First-principles data

t-HfO$_2$ (110) slab in vacuum (P42/nmc, 6 cation layers), reference cell for hkl: 3.6 × 3.6 × 5.2 Å, adsorbate loading per face: 1 HF per 26 Å² | r2SCAN+rVV10 (remark: not checked against measurements; it may have no barrier to the lower form; only metastable) | spacing between cation layers 1 and 2 (counted from the surface, mean of both faces) 2.590 Å | spacing between cation layers 2 and 3 (counted from the surface, mean of both faces) 2.517 Å | spacing between cation layers 3 and 4 (counted from the surface, mean of both faces) 2.532 Å
t-Hf$_{0.5}$Zr$_{0.5}$O$_2$ (001) slab in vacuum (P42/nmc, 4 cation layers), planes indexed in a 3.6 × 3.6 × 5.2 Å lattice, alternating hafnium and zirconium planes, 2 F replacing oxygen at each of 2 site(s) per 26 Å² per face | r2SCAN+rVV10 (remark: not checked against measurements; the film left that phase as it relaxed, and what it became depends on the search) | spacing between cation layers 1 and 2 (counted from the surface, mean of both faces) 2.562 Å | spacing between cation layers 2 and 3 (counted from the surface, mean of both faces) 2.534 Å
freestanding ZrO$_2$ thin film with (111) surfaces and 5 cation layers derived from the cubic P$\bar{4}$3m structure, 2 substitutional (NH)_O per 45 Å² of each surface | r2SCAN+rVV10 (remark: not checked against measurements; the film left that phase as it relaxed, and what it became depends on the search) | spacing between cation layers 1 and 2 (counted from the surface, mean of both faces) 2.928 Å | spacing between cation layers 2 and 3 (counted from the surface, mean of both faces) 2.964 Å